Computed values

Ra2Sn(1 0 2) slab in Pnma / r2SCAN / surface energy σ 0.47 J/m²
Sc6MnBi2 in P-62m / r2SCAN / mass density 5.76 g/cm³ / ΔE vs. competing phases -35 meV per atom / cohesive energy of the solid 4.05 eV/atom / density of states at the Fermi energy 0.43 per eV per atom
KMnCl3(1 0 1) slab in Pnma / r2SCAN+rVV10 / ionization potential (IP) 6.02 eV
LaAgSb2(1 1 1) slab in P4/nmm / r2SCAN / work function φ 3.86 eV
Ag8Se in I4/mmm / r2SCAN+rVV10 / enthalpy of formation 0.00 eV/atom
xenotime-type LuAsO4 / HSE06 / magnetic moment per atom 0.00 μB per atom
CrTiTe4 in C2/m / r2SCAN, for the best-conducting or the mean polarisation (remark: above a zero of ε1 at 0.96 eV that is too damped to count) / lowest plasmon energy (best-conducting or mean polarization) 17.45 eV
Sc2CoCuSn2 in Pmc2_1 / r2SCAN+rVV10 / modulus of rigidity (G) 47 GPa / Young's modulus 120 GPa
InSiS3 in R-3 / r2SCAN / atomic volume 22.8 Å³ per atom
TiTa3 in Immm / r2SCAN / modulus of rigidity (G) 46 GPa / Young's modulus 126 GPa
Co3B in Pnma / r2SCAN / magnetic moment per atom 1.06 μB per atom [expt.: saturation moment per atom 0.84 μB (Fe3C type, bulk magnetic measurements)]
ZnMnSi2O6 in C2/c / r2SCAN+U / modulus of rigidity (G) 55 GPa / Young's modulus 140 GPa
AcAlO3 in Pm-3m / HSE06 / theoretical bandgap energy 5.59 eV
Mg8V5O16 in C2/m / r2SCAN+U / mass density 4.03 g/cm³ / ΔE vs. competing phases 104 meV per atom
Ca5P8(1 0 -1) slab in C2/m / r2SCAN / surface energy σ 0.66 J/m²
Nd2Ga2Ge in Cmcm / r2SCAN (remark: 4f moments left out; the magnetic order is undecided) / magnetic moment per atom 0.00 μB per atom